DFT results

formula & symmetry & system & method & remark & result \\
\hline
orthorhombic Mn$_2$Fe$_3$Co$_3$ & Pmm2, no. 25 & +1.2% [100] uniaxial strain & DFT (PBEsol) & doubtful & volume 10.1 Å³/atom \\
ZrNF & P4/nmm & - & TPSS & doubtful: it includes the strain energy of another functional's geometry & energy relative to the F-43m order -126.8 meV/atom \\
orthorhombic Ge$_2$N$_2$O & Cmc2$_1$, no. 36 & - & PBE0@PBE & - & calculated smallest direct gap 5.144 eV \\
tetragonal Hg$_2$SSe & P-4m2, no. 115 & +1% biaxial strain parallel to (001) & DFT (PBE) & - & lattice constant a 4.381 Å; lattice constant c 6.051 Å; density 7.326 g/cm³; mean distance to the nearest neighbour 2.642 Å; shortest distance from Hg to its first shell of neighbours 2.621 Å; longest distance from Hg to its first shell of neighbours 2.704 Å \\
PbSe & - & sheet, strained +2.4% along both in-plane axes & DFT (PBE) & - & calculated smallest direct gap 1.346 eV \\
TaW6Mo & R-3m & +2.25% shear strain between [0001] and [1-100] & rev-vdW-DF2 & - & calculated band gap 0.00 eV \\
orthorhombic TlNi$_3$F$_7$ & Imma, no. 74 & - & PBE+U & - & lattice constant a 6.947 Å; lattice constant b 11.17 Å; lattice constant c 7.483 Å \\
tetragonal Sr$_2$TiSnO$_6$ & I4/m, no. 87 & - & DFT (PBE) & - & lowest optical phonon at the zone centre (negative if imaginary) -47.10 cm⁻¹; mean electronic relative permittivity 5.000; long-wavelength refractive index (mean over directions) 2.236; birefringence (extraordinary less ordinary index) 0.018 \\
rhombohedral TaNbCo$_4$ & R-3m, no. 166 & +1.5% biaxial strain parallel to (0001) & DFT (PBEsol) & - & volume 12.4 Å³/atom \\
orthorhombic CrAlO$_2$Cl$_2$ & Pmm2, no. 25 & +3% [010] uniaxial strain & rev-vdW-DF2 & - & volume 15.6 Å³/atom \\
fluorite ZrO$_2$ & - & at 6 gigapascals & DFT (PBEsol) & - & lowest optical phonon at the zone centre (negative if imaginary) 272.7 cm⁻¹ \\
h-BN & P6$_3$/mmc, no. 194 & -3% biaxial strain parallel to (0001) & rev-vdW-DF2 & - & mean electron mass 0.52 m_e \\